Crystal	Symmetry	System	Theory	Height of Be's acceptor level above the valence-band top [eV]	Defect's deepest level, from the nearer band edge [eV]
Al1 B2 Bi1 O6	R-3, no. 148	Be incorporated on the B sublattice (Be_B)	r2SCAN, against HSE06's band edges	0.79	0.79